[r2SCAN] non-crystalline InGaZnO4 formed by cooling at 270 kelvin per picosecond, O atom (bonded to 1 In, 1 Ga and 1 Zn; 3.52 Å from the defect) at interstitial H (charge -1; as H on metal; nearest metals Zn at 1.7 Å, In at 1.8 Å, Ga at 2.5 Å, Zn at 3.3 Å and Zn at 3.3 Å) (remark: not checked against measurements; a learned potential made the glass; usually not the lowest form at this charge; without the cell's charged background, about 0.2 eV higher per unit of positive charge; with the core hole its sign may differ): initial-state O 1s core-level binding energy shift relative to the O average in the defect-free film = -0.46 eV, initial-state O 1s core-level binding energy shift relative to the same atom in the defect-free structure = 0.16 eV